Simulation summary

According to PBEsol with a finer k-mesh on r²SCAN+rVV10 geometries, a shorted capacitor of wurtzite Al0.67Sc0.33N (0001) between Al(111) electrodes (8 cation planes thick, ordered alloy with zigzag chains of the rarer cation, fcc Al strained to fit the film, abrupt single-domain model, with 1 N removed and 1 O added for each outermost cation at its top interface, polarized toward the top interface) (remark: not checked against measurements; an electrode reconstructed; an electrode reconstructed in the reference capacitor; includes any change in the interface's reconstruction) has an energy change from the stoichiometric interface (relative to N2 and O2 at 0 K, uncorrected) of -2.13 eV per N replaced.
At the r²SCAN-D4//ωB97X-D3(BJ) level, the reaction CF2=CH(g) → CF2C(g) + H(g) (parent molecule: 2,2-difluorovinyl radical) (remark: not checked against measurements) shows a bond dissociation energy at 0 K of 4.71 eV.
At the DFT-HSE06 level, interstitial Mn in h-BN (space group P63/mmc) (remark: a lower state may be missing; a further charge may be stable; this method missed its lab check) shows a highest stable charge of 2 e.
According to r²SCAN+rVV10, HfO2 in the polar orthorhombic Pca2_1 structure with Gd replacing 12.5% and Ge replacing 6.25% of the cations, charge-balanced by vacancies on 3.12% of the O sites (stress-free, one Hf26Gd4Ge2O62 SQS, monodomain, 1 = long axis, 3 = polarization direction with fluorite as the nonpolar reference) (remark: not checked against measurements) has an elastic constant C11 of 334 GPa, an elastic constant C22 of 365 GPa, an elastic constant C33 of 365 GPa, an elastic constant C23 of 125 GPa, an elastic constant C13 of 110 GPa and an elastic constant C12 of 138 GPa.
According to optB88-vdW//rev-vdW-DF2, the reaction CO2* → CO* + O* on Si-terminated tetragonal MoSi2(112) precovered with 12.1 O per nm² (1.24 nm² cell) (remark: the same calculation in rev-vdW-DF2 missed its lab check on clean surfaces' barriers; the surface itself rearranges; the layer has a lower arrangement that the search missed; the barrier may be too high, as the path starts above the reactants' lowest state; the layer rearranges into a higher form than its reference, and a lower one may exist; may include a further rebuilding of the surface) has an activation barrier from the adsorbed reactant of 0.88 eV.
According to r²SCAN+rVV10, SiMe2Cl2 adsorbed on amorphous SiO2 with 4.1 OH per nm² (coverage 0.69 per nm², intact) (remark: one small patch, and a learned potential made the glass; the surface is metastable, as it has a lower form) has a net Bader charge on the adsorbate of 0.03 e and a vacuum level shift on adsorption of -0.05 eV.
At the DFT-r2SCAN level, zirconium at the Σ5 (310)[001] symmetric tilt grain boundary in fcc copper (replacing the least crowded copper atom, one solute atom for every 0.81 nm²) (remark: this method missed its lab check) shows a segregation energy from a substitutional site in bulk Cu (negative if bound) of -1.71 eV.
According to transition-state theory on r²SCAN+rVV10, the reaction [C6H17N2Si]* + Hf(NEtMe)4 → NEtMe* + [C6H17N2Si]Hf(NEtMe)3* (Hf(NEtMe)4 = tetrakis(ethylmethylamido)hafnium) at a full inhibitor layer of bis(dimethylamino)dimethylsilane (bound by SiMe2(NMe2)2 → SiC6H17N2* + ½ H2; 1.9 per nm²), less one molecule per cell, on bare ruthenium(0001) (1.57 nm² surface unit cell, gas-phase pressure of 10 Pa) (remark: not checked against measurements; from a constrained structure, not a true saddle; the final products' energy is unknown; with estimated vibrations) has a log10 of the net rate per site in s⁻¹, ignoring competing reactions (150 °C) of -22.0, a log10 of the net rate per site in s⁻¹, ignoring competing reactions (250 °C) of -19.1 and a log10 of the net rate per site in s⁻¹, ignoring competing reactions (350 °C) of -17.1.
According to ωB97M-V//r²SCAN+rVV10, SiH3Cl adsorbed on bare Ge(100), with buckled dimers (p(2×2)) (coverage 0.78 per nm², intact) (remark: the same calculation in r2SCAN+rVV10 missed its lab check; at best metastable, as a reacted form is lower in r2SCAN+rVV10) has an adsorption energy (negative if bound) of -0.56 eV.
According to r²SCAN ΔSCF on r²SCAN+rVV10 geometries, a surface Ga atom (bonded to 5 O; 1.4 Å below the adsorbate-free surface's top heavy atom) beside intact adsorbed Si2Cl6 on amorphous InGaZnO4 with a surface OH density of 6.9 nm⁻² (surface coverage 0.86 nm⁻²) (remark: its lab check passed, but had no case like this; one small patch, and a learned potential made the glass; the surface is metastable, as it has a lower form; its calibration, in a metal, may not carry over; at best metastable, as a reacted form is lower; a bond of the surface opens) has a core-level Ga 2p3/2 binding energy (from the vacuum level of the adsorbate-free surface, calibrated to one measured line) of 1121.53 eV.
According to DFT-PBEsol, 3.12 cat.% Ga + 3.12 cat.% Sc co-doped tetragonal ZrO2 (P42/nmc) with compensating O vacancies on 1.56% of O sites (relaxed lattice parameters and positions (zero stress), one Zr30GaScO63 SQS, no configurational averaging) (remark: the same calculation in r2SCAN+rVV10 missed its lab check) has a mean static permittivity (at fixed strain) of 45.5, a lowest principal static permittivity (at fixed strain) of 21.3, a middle principal static permittivity (at fixed strain) of 54.0 and a highest principal static permittivity (at fixed strain) of 61.1.
At the ωB97M-V//ωB97X-D3(BJ) level, gaseous In(NCO) (name: (isocyanato)indium) shows a In 5s share of the orbital emptied by vertical ionization of 34 %, a N 2p share of the orbital emptied by vertical ionization of 34 %, a O 2p share of the orbital emptied by vertical ionization of 18 %, a In 5p share of the orbital emptied by vertical ionization of 8 % and a root-mean-square radius of the orbital emptied by vertical ionization of 2.2 Å.
At the PBEsol on HSE06 geometries level, a Si dangling bond (backed by two N and one O) with added OH (charge 0; 3.9 Å into the amorphous Si2N2O from the interface; nearest its centre are O at 0.5 Å, H at 1.0 Å and Si at 1.3 Å) in a stack of (001)Si/Si2N2O structure (remark: atoms' shifts narrowly missed their lab check; one small model of the interface) shows an initial-state O 1s binding-energy shift caused by the defect (one atom 3.2 Å from the defect's centre) of -0.16 eV, an initial-state Si 2p binding-energy shift caused by the defect (one atom 3.4 Å from the defect's centre) of 0.17 eV, an initial-state Si 2p binding-energy shift caused by the defect (one atom 3.5 Å from the defect's centre) of 0.20 eV, an initial-state O 1s binding-energy shift caused by the defect (one atom 3.5 Å from the defect's centre) of 0.07 eV, an initial-state N 1s binding-energy shift caused by the defect (one atom 3.6 Å from the defect's centre) of 0.07 eV and an initial-state Si 2p binding-energy shift caused by the defect (one atom 3.7 Å from the defect's centre) of -0.01 eV.
According to B2GP-PLYP-D3(BJ)//ωB97X-D3(BJ), dissociative ionization of gaseous PO(OH) into P(OH) + O⁺ + 2 e⁻ by electron impact (remark: not checked against measurements) has a thermochemical threshold energy at 0 K of 20.65 eV.
At the LAK + Landauer transport level, the fcc/C49 interface with Cu(111) ∥ HfSi2(001) (layers listed bottom to top, 19:4 commensurate supercell, up to 1.9% strain, close-packed directions misaligned by 1° between successive crystals) (remark: the same calculation in r2SCAN missed its lab check on sharp joins of pure metals; an idealized interface; may not be converged) shows a specific resistance of 5.31 fΩ m², a mean electron reflection probability (incident from the lower Cu) of 87.2 %, a mean electron reflection probability (incident from the upper HfSi2) of 65.0 % and a Landauer conductance per area of 0.1434 ×10¹⁵ S/m².
According to optB88-vdW//rev-vdW-DF2, ring opening of adsorbed cyclo[CCHCHCHCH] to CHCHCHCHC* on Co(0001) (remark: the same calculation in rev-vdW-DF2 missed its lab check) has an activation barrier from the adsorbed reactant of 0.46 eV.
At the transition-state theory on r²SCAN+rVV10 level, the reaction MoO2Cl2 → MoO2Cl2* (between the inhibitors) at a full inhibitor layer of butanoic acid (bound by nPrCOOH → C4H7O* + O* + ½ H2; 3.9 per nm²) on bare molybdenum(110) (1.54 nm² surface unit cell, gas-phase pressure of 10 Pa) (remark: not checked against measurements; a lower path may exist; from a constrained structure, not a true saddle; the inhibitors move aside, over an unknown barrier; the top may be a constrained point on the way into the layer; with estimated vibrations) shows a log10 of the net rate per site in s⁻¹, ignoring competing reactions (250 °C) of 1.5, a log10 of the net rate per site in s⁻¹, ignoring competing reactions (400 °C) of 1.1 and a log10 of the net rate per site in s⁻¹, ignoring competing reactions (550 °C) of 0.4.
According to a collision-limit estimate on ωB97M(2)//PBE0-D3(BJ), the gas-phase reaction GaCl2(dmae) → GaCl2 + dmae (dmae: 2-dimethylaminoethoxo) (remark: not checked against measurements) has a log10 of an upper bound on the high-pressure rate constant in s⁻¹ (200 °C) of -32.2, a log10 of an upper bound on the high-pressure rate constant in s⁻¹ (300 °C) of -23.0 and a log10 of an upper bound on the high-pressure rate constant in s⁻¹ (400 °C) of -16.5.
According to DD-r²SCAN, Co on Hf's site in HfZrO4 (space group Pc) (an ordered alloy, in its lowest form at each charge) (remark: the supercell may bias an open shell's anisotropy; not checked against measurements) has a slope of the formation energy with tensile biaxial strain in the (001) plane (charge -2, Fermi level at the valence band top) of -23 meV/% and a slope of the formation energy with tensile strain under uniaxial stress along [100] (charge -2, Fermi level at the valence band top) of 36 meV/%.
At the r²SCAN+rVV10 level, a substrate-free ZrO2 film with a thickness of 3 cation layers, cut parallel to the (111) plane of the polar Pca21 crystal (P along c, adsorption of 1 OH⁻ on the P+ surface and 1 H⁺ on the P− surface per 46 Å²) (remark: not checked against measurements) shows a surface stress along the cell's 7.17 Å edge (positive if tensile) of 4.99 N/m, a surface stress perpendicular to the cell's 7.17 Å edge (positive if tensile) of 2.75 N/m and a magnitude of the shear surface stress along the cell's 7.17 Å edge of 0.15 N/m.
According to r²SCAN + Landauer transport, the Σ41 (910)[001] symmetric tilt grain boundary in bcc W (remark: this method missed its lab check; may not be converged) has a specific resistance of 0.564 fΩ m², a mean electron reflection probability of 33.3 % and a Landauer conductance per area of 0.5898 ×10¹⁵ S/m².
According to HSE06 at r²SCAN's lattice, the Si-H pair (Si_Hf–H_i) in ferroelectric orthorhombic hafnium oxide (charge state -1, C1 symmetry) has a bond length Si-H (at the defect) of 1.401 Å.
According to ωB97X-D3(BJ), gaseous B(OH2)⁻ (singlet, in loosely held pieces, anion of: aquaboron) has a B-O distance of 1.238 Å.
At the r²SCAN+rVV10 level, a surface Ir atom (bonded to 9 Ir, and to C of the adsorbate; 0.2 Å above the adsorbate-free surface's top heavy atom) beside reacted COS (split into CO (on Ir) and S (on Ir)) on clean (111) surface of iridium (surface coverage 0.98 nm⁻²) (remark: other products may be lower) shows a shortest bond length Ir-Ir of 2.70 Å, a longest bond length Ir-Ir of 2.86 Å and a bond length Ir-C (to the adsorbate) of 1.83 Å.
According to r²SCAN+rVV10, wurtzite-structure Al0.67Sc0.33N containing 2.08 at.% magnesium and 2.08 at.% titanium relative to total cations (zero stress, single Al30Sc16TiMgN48 SQS, homogeneous polarization switching via the nonpolar h-BN-like phase) (remark: this method missed its lab check; real films switch at far lower fields) has an intrinsic coercive field from the path's steepest slope (forward) of 10.9 MV/cm and an intrinsic coercive field from the path's steepest slope (backward) of 10.1 MV/cm.
At the DFT-PBEsol level, a 6-atom Ru cluster on bare IrO2(110) (unreacted with the surface) (remark: the same calculation in r2SCAN+rVV10 missed its lab check; may include a change of the surface itself; the thin slab distorts) shows an energy of the heaped or upright form less the flat-lying form of -1.48 eV.
According to ωB97M-V//ωB97X-D3(BJ), gaseous WCl5(SH) (name: pentachloro(sulfanyl)tungsten) (remark: not checked against measurements; far from the other functionals) has a vertical electron affinity of 3.98 eV, an adiabatic electron affinity of 4.31 eV and an anion vertical detachment energy of 4.52 eV.
According to r²SCAN with HSE06 band edges, Cr on Al's site in YAl3N4 (space group Cm) (an ordered alloy, on the 2a site with 4 N neighbours at a mean 1.95 Å) (remark: less sure for a partly filled d or f shell; an unsure finite-size correction; the host's gap may be too narrow; this method missed its lab check) has a transition level above valence band (+3/+2) of 0.43 eV and a transition level below conduction band (+3/+2) of 3.28 eV.
According to DFT-PBEsol, Nb5Ge3 (space group I4/mcm) (r2SCAN structure) has a product ρλ of resistivity and mean free path (constant mean free path, along a) of 20.0 ×10⁻¹⁶ Ω m², a product ρλ of resistivity and mean free path (constant mean free path, along c) of 24.8 ×10⁻¹⁶ Ω m² and a product ρλ of resistivity and mean free path (constant mean free path, from the conductivity's mean over directions) of 21.4 ×10⁻¹⁶ Ω m².
At the ωB97M-V without VV10//ωB97X-D3(BJ) level, gaseous TiF4(NHMe2) (name: (dimethylamine)tetrafluorotitanium) (remark: not checked against measurements) shows a mean static electronic polarizability of 10.4 Å³.
According to PBE0-D3(BJ), gaseous NbF5 has a shortest Nb-F distance (centre to ligand) of 1.830 Å, a longest Nb-F distance (centre to ligand) of 1.863 Å, an intrinsic atomic orbital charge on the central Nb of 2.21 e and a Bader charge on the central Nb of 3.12 e.
According to HSE06 ΔSCF, an Al atom (bonded to 5 O at 1.79 to 1.91 Å; 5.5 Å into the amorphous Al2O3 from the interface) in a stack of Al2O3 on cation-terminated In0.5Ga0.5As(001) (remark: atoms' shifts narrowly missed their lab check; one small model of the interface; the alloy is an ordered stand-in; the frozen core made Al's shifts 12% off in test molecules) has a core-level Al 2p binding-energy shift (relative to the mean line inside the amorphous Al2O3) of -0.01 eV.